Calculated properties

When the reaction C2H6Si* → CH3* + CH3Si* at a full inhibitor layer of dichlorodimethylsilane (bound by SiMe2Cl2 → SiC2H6* + 2 Cl*; 2.0 per nm²) on clean W(110) (1.48 nm² periodic slab model) is calculated with rev-vdW-DF2//r²SCAN+rVV10 (remark: r2SCAN+rVV10 missed its lab check on layers' densities and losses; other bonds change too), the activation barrier is 0.37 eV. When the reaction C2H5S* → C2H4 + SH* at a full inhibitor layer of diethyl disulfide (bound by Et2S2 → 2 C2H5S*; 2.5 per nm²) on clean Ru(0001) (1.57 nm² periodic slab model) is calculated with r²SCAN+rVV10 (remark: this method missed its lab check on layers' densities and losses; a higher saddle may lie on the way; the saddle may be that of another motion), the activation barrier is 1.59 eV. When the reaction [C8H17O3P]H* + Ru(EtCp)2 → [C8H17O3P]Ru(EtCp)* + EtCpH (Ru(EtCp)2 = bis(ethylcyclopentadienyl)ruthenium) at a full inhibitor layer of octylphosphonic acid (bound by OctPO3H2 → PC8H18O3* + ½ H2; 5.0 per nm²) on TiN (100), bare (1.78 nm² periodic slab model) is calculated with rev-vdW-DF2//r²SCAN+rVV10 (remark: not checked against measurements; from a constrained structure, not a true saddle; its electronic state is in doubt), the activation energy from the adsorbed state is 8.48 eV. When the reaction Si-H* + SiCl4 → Si-Cl* + SiHCl3 on (2×1)-reconstructed Si$_{0.5}$Ge$_{0.5}$(100) with each dimer atom capped by one H (1.22 nm² periodic slab model) is calculated with r²SCAN+rVV10 (remark: this method missed its lab check on barriers; one random arrangement of the alloy), the activation energy from the adsorbed state is 1.58 eV and the E$_{TS}$ relative to the separated reactants is 1.26 eV. We ran r²SCAN+rVV10 on the reaction O-H* + Ru(tmm)(CO)3 → O-Ru(CO)3(tmm·H)* (Ru(tmm)(CO)3 = tricarbonyl(trimethylenemethane)ruthenium) on α-cristobalite SiO2(101) with 4.9 single silanols per nm² (1.63 nm² cell) (remark: this method missed its lab check on barriers; the saddle may be that of another motion) and found that its activation energy from the adsorbed state is 1.10 eV and its E$_{TS}$ relative to the separated reactants is 0.51 eV. When the reaction N-H* + Hf(NEtMe)4 → N-Hf(NEtMe)3* + HNEtMe (Hf(NEtMe)4 = tetrakis(ethylmethylamido)hafnium) on amorphous Si$_3$N$_4$ with F and NH surface densities of 4.3 and 4.3 nm⁻², respectively (1.16 nm² periodic slab model) is calculated with optB88-vdW//r²SCAN+rVV10 (remark: r2SCAN+rVV10 missed its lab check on barriers; crowded by its periodic images; its edge-sharing tetrahedra may be unusually reactive; one patch of a glass that a learned potential made; the slab has a lower form), the activation energy from the adsorbed state is 0.64 eV and the E$_{TS}$ relative to the separated reactants is -0.89 eV. We ran optB88-vdW//r²SCAN+rVV10 on the reaction RuCpEt(CO)2 → Ru(C5H5)Et(CO)* + CO* (RuCpEt(CO)2 = dicarbonyl(cyclopentadienyl)(ethyl)ruthenium) on clean Co(0001) (0.84 nm² periodic slab model) (remark: r2SCAN+rVV10 missed its lab check on barriers) and found that its activation energy from the adsorbed state is 0.15 eV and its E$_{TS}$ relative to the separated reactants is -1.77 eV. When the reaction HfCp2Me2 → Hf(C5H5)2Me* + Me* (HfCp2Me2 = bis(cyclopentadienyl)dimethylhafnium) on bare Mo(110) (1.12 nm² cell) is calculated with RPBE//r²SCAN+rVV10 (remark: r2SCAN+rVV10 missed its lab check on barriers; a higher saddle may lie on the way; a lower path may exist; other bonds change too; the adsorbed molecule has a nearly broken bond), the activation energy from the adsorbed state is 0.00 eV. When the reaction [C6H6N]* + Ru(EtCp)2 → EtCp* + [C6H6N]Ru(EtCp) (Ru(EtCp)2 = bis(ethylcyclopentadienyl)ruthenium) at a full inhibitor layer of aniline (bound by aniline → C6H6N* + ½ H2; 3.9 per nm²) on clean Cu(100) (1.01 nm² periodic slab model) is calculated with rev-vdW-DF2//r²SCAN+rVV10 (remark: not checked against measurements; a higher saddle may lie on the way; a surface atom is drawn up, over an unknown barrier; an inhibitor lifts off the surface, over an unknown barrier; crowded by its periodic images; from a constrained structure, not a true saddle; the true top may be higher), the activation energy from the adsorbed state is 4.20 eV. We ran r²SCAN+rVV10 on the reaction O-H* + RuCp2 → O-Ru(C5H5)* + CpH (RuCp2 = bis(cyclopentadienyl)ruthenium) on hydroxylated (-111) surface of monoclinic HfO$_2$ with terminal and bridging OH coverages of 2.3 and 2.3 nm⁻², respectively (1.31 nm² periodic slab model) (remark: this method missed its lab check on barriers; the reference surface relaxed to a lower form) and found that its activation energy from the adsorbed state is 1.96 eV and its E$_{TS}$ relative to the separated reactants is 1.11 eV. When the reaction Ru(C5H5)(CO)2* + H2 → RuH(C5H5)(CO)2* + H* (with that H on an atom that held the fragment, and then RuC7H6O2 leaves to the gas) on OH-terminated amorphous Ta$_2$O$_5$ (4.7 OH per nm²) carrying O-Ru(C$_5$H$_5$)(CO)$_2$* formed via O-H* + RuCpEt(CO)2 → O-Ru(C$_5$H$_5$)(CO)$_2$* + C$_2$H$_6$ (1.27 nm² periodic slab model) is calculated with optB88-vdW//r²SCAN+rVV10 (remark: not checked against measurements; one patch of a glass that a learned potential made; the slab has a lower form), the activation energy from the adsorbed state is 1.27 eV, the E$_{TS}$ relative to the separated reactants is 1.17 eV, the adsorbed-product state energy with respect to the isolated reactants is -0.38 eV, the reaction energy from the separated reactants to the separated products is 0.76 eV and the reaction energy for desorption of the gaseous product is 1.14 eV. We ran r²SCAN+rVV10 on the reaction Hf(MeCp)2Me2 → C14H19Hf* + H* (by C-H scission; Hf(MeCp)2Me2 = dimethylbis(methylcyclopentadienyl)hafnium) on native oxide of molybdenum, modeled as amorphous MoO$_3$ with 4.1 OH per nm² (1.46 nm² periodic slab model) (remark: this method missed its lab check on barriers; a higher saddle may lie on the way; an unconfirmed saddle; one patch of a glass that a learned potential made) and found that its activation energy from the adsorbed state is 1.79 eV and its E$_{TS}$ relative to the separated reactants is 0.80 eV. We ran rev-vdW-DF2//r²SCAN+rVV10 on the reaction Si-H* + Ge2H6 → Si-GeH2(GeH3)* + H2 on Si(110) surface with each topmost Si atom capped by one hydrogen atom (1.25 nm² periodic slab model) (remark: r2SCAN+rVV10 missed its lab check on barriers; a lower path may exist) and found that its activation energy from the adsorbed state is 2.44 eV and its E$_{TS}$ relative to the separated reactants is 2.19 eV. We ran ωB97M-V//r²SCAN+rVV10 on the reaction O-H* + Si(nPr)(OMe)3 → O-Si(nPr)(OMe)2* + MeOH (Si(nPr)(OMe)3 = trimethoxy(propyl)silane) on amorphous WO3 with 4.1 OH per nm² (a model of tungsten's native oxide) (1.46 nm² cell) (remark: r2SCAN+rVV10 missed its lab check on barriers; a higher saddle may lie on the way; an approximate top, which may be no true saddle; one patch of a glass that a learned potential made) and found that its activation energy from the adsorbed state is 0.69 eV and its E$_{TS}$ relative to the separated reactants is -0.57 eV. When the reaction Ru(cymene)(chd) → Ru(cymene)* + chd (Ru(cymene)(chd) = (1,3-cyclohexadiene)(p-cymene)ruthenium) on native oxide of Co metal (wurtzite CoO(0001) model, 5.7 bridging OH groups per nm²) (1.40 nm² periodic slab model) is calculated with r²SCAN+rVV10 (remark: this method missed its lab check on barriers; a higher saddle may lie on the way; a lower path may exist; the saddle covers only part of the step), the activation energy from the adsorbed state is 1.88 eV and the E$_{TS}$ relative to the separated reactants is 0.62 eV. We ran optB88-vdW//r²SCAN+rVV10 on the reaction C6H9* + H2O → hexyne + OH* at a full inhibitor layer of 3-hexyne (bound by hexyne → C6H9* + ½ H2; 3.0 per nm²) on bare Pt(111) (1.67 nm² cell) (remark: r2SCAN+rVV10 missed its lab check on layers' densities and losses) and found that its activation energy from the adsorbed state is 1.84 eV, its E$_{TS}$ relative to the separated reactants is 1.56 eV, its adsorbed-product state energy with respect to the isolated reactants is 0.43 eV, its reaction energy from the separated reactants to the separated products is 2.14 eV and its reaction energy for desorption of the gaseous product is 1.71 eV. We ran ωB97M-V//r²SCAN+rVV10 on the reaction Si3H8 → SiH(SiH3)2* + H* (with one of the surface's OH pulled off it and onto the Si in the product's settled form, so that the unit has no bond to the surface) on amorphous Al2O3 with 7.2 OH per nm² (1.11 nm² cell) (remark: r2SCAN+rVV10 missed its lab check on barriers; a higher saddle may lie on the way; includes a surface proton's move; one patch of a glass that a learned potential made; the slab has a lower form) and found that its activation energy from the adsorbed state is 1.61 eV. When the reaction Ge-H* + Ru(EtCp)2 → Ge-Ru(EtCp)* + EtCpH (Ru(EtCp)2 = bis(ethylcyclopentadienyl)ruthenium) on 2×1-reconstructed Ge(100) with both atoms of each dimer terminated by one H apiece (1.28 nm² periodic slab model) is calculated with r²SCAN+rVV10 (remark: this method missed its lab check on barriers; a lower path may exist), the activation energy from the adsorbed state is 1.50 eV and the E$_{TS}$ relative to the separated reactants is 0.84 eV. When the reaction Mo(NtBu)2(NMe2)* + H2 → MoH(NtBu)(NHtBu)(NMe2)* (with further changes of bonds) on a-TiO$_2$ with chemisorbed Mo(NtBu)2(NMe2) (OH: 4.1 nm⁻², bound through O, formed from Mo(NtBu)2(NMe2)2 + O-H* with HNMe2 released) (1.46 nm² periodic slab model) is calculated with rev-vdW-DF2//r²SCAN+rVV10 (remark: not checked against measurements; one patch of a glass that a learned potential made; other bonds change too; the precursor's own reaction is doubtful), the activation energy from the adsorbed state is 0.68 eV, the E$_{TS}$ relative to the separated reactants is 0.57 eV and the ΔE$_{rxn}$ (separated reactants → adsorbed products, surface annealed) is -0.79 eV. We ran HSE06-D3(BJ)//r²SCAN+rVV10 on the reaction O-H* + RuO4 → O-RuO3(OH)* on hydroxylated rutile SnO2(110), with 4.7 terminal OH and 4.7 bridging OH per nm² (1.29 nm² cell) (remark: r2SCAN+rVV10 missed its lab check on barriers; sensitive to the slab's thickness) and found that its activation energy from the adsorbed state is 1.22 eV and its E$_{TS}$ relative to the separated reactants is 0.70 eV. We ran optB88-vdW//r²SCAN+rVV10 on the reaction N-H* + Mo(PhEt)2 → N-Mo(PhEt)(PhEt·H)* (Mo(PhEt)2 = bis(ethylbenzene)molybdenum) on NH$_2$/OH/NH-terminated amorphous Si$_2$N$_2$O (1.7, 3.4 and 3.4 groups/nm², respectively) (1.18 nm² periodic slab model) (remark: r2SCAN+rVV10 missed its lab check on barriers; a lower path may exist; crowded by its periodic images; its edge-sharing tetrahedra may be unusually reactive; one patch of a glass that a learned potential made; the slab has a lower form) and found that its activation energy from the adsorbed state is 2.15 eV and its E$_{TS}$ relative to the separated reactants is 1.01 eV.